{"compound": "Mn₂VCr₃W₂O₁₆", "space_group": "Imm2, no. 44", "method": "r²SCAN-L", "remark": "not the ground state", "density of states within about 0.4 eV of the Fermi level [states/eV per atom]": 0.278, "spin polarisation near the Fermi level [%]": 83.51, "largest spin moment on one atom [μB]": 3.647}
{"compound": "FeCoPt", "space_group": "P-6m2", "system": "(11-20) surface, 4.1 Å film", "method": "r2SCAN", "net magnetic moment [μB per atom]": 1.84}
{"compound": "Ag₂In", "system": "(001)-cut slab, film thickness ca. 12 Å, {0001} surface in the underlying hexagonal setting, Au substitution at the outermost In positions", "method": "BEEF-vdW", "remark": "doubtful", "density of states within about 0.2 eV of the Fermi level [states/eV per atom]": 0.374}
{"compound": "CoPtZn2", "space_group": "P4/mmm", "method": "r²SCAN+rVV10", "density of states within about 0.4 eV of the Fermi level [states/eV per atom]": 0.288, "spin polarisation near the Fermi level [%]": -16.36, "largest spin moment on one atom [μB]": 1.681}
{"compound": "BaSiP2O8", "space_group": "C2/m", "system": "Mo substituting for Si, 1 in 4", "method": "HSE06", "substitution energy [eV]": 3.08}
{"compound": "PbBi₂Se₄", "space_group": "C2/m, no. 12", "experiment": "PbBi2Se4 (R-3m): band gap = 0.32 eV", "method": "r²SCAN+rVV10", "calculated band gap [eV]": 0.71}
{"compound": "MnFe2Pt2Ni", "space_group": "P4/mmm", "system": "(110) surface, 7.6 Å film", "method": "SevenNet-0 (machine-learned potential)", "remark": "not the ground state", "surface energy [J/m²]": 1.14}
{"compound": "Ta2MoAlN2", "space_group": "P4/nmm", "system": "neutral Ta vacancy (site 1 of 2), 48-atom cell", "method": "r2SCAN", "mean outward shift of the defect site's first shell of neighbours [Å]": 0.076, "largest shift of a host atom [Å]": 0.189}
{"compound": "ruthenium(III) iodide", "system": "atomically thin sheet", "method": "HSE12", "remark": "doubtful", "ionization potential [eV]": 6.30}
{"compound": "CaCoSi(100) slab", "space_group": "P4/nmm, no. 129", "system": "film thickness 17.4 Å", "method": "r²SCAN+rVV10", "density of states within about 0.2 eV of the Fermi level [states/eV per atom]": 0.664}
{"compound": "Nb₂Co₃Al", "space_group": "P6₃/mmc, no. 194", "method": "optB88-vdW", "density of states within about 0.4 eV of the Fermi level [states/eV per atom]": 1.289}
{"compound": "Ta₂MoSe₄Te₂", "space_group": "P3m1, no. 156", "system": "neutral Vac_Ta defect (site 1 of 2), 36 atoms/cell", "method": "r²SCAN+rVV10", "mean outward shift of the defect site's first shell of neighbours [Å]": 0.060, "largest shift of a host atom [Å]": 0.113}
{"compound": "FeCu2Al4", "space_group": "R-3m", "method": "WC", "calculated band gap [eV]": 0.00}
{"compound": "YScIrNi", "space_group": "F-43m, no. 216", "method": "MACE-MPA-0 (machine-learned potential)", "volume [Å³ per atom]": 18.3}
{"compound": "Ge₄Si", "space_group": "Cm, no. 8", "system": "B_Si defect (site 2 of 2), 1 out of 6", "method": "PET-MAD-S 1.6+D3(BJ) (machine-learned potential)", "substitution energy [eV]": 0.54}
{"compound": "Au4In2Sb", "space_group": "P21/m", "system": "neutral In vacancy (6-fold site), 28-atom cell, from the pure elements", "method": "PBEsol", "formation energy [eV]": 1.08}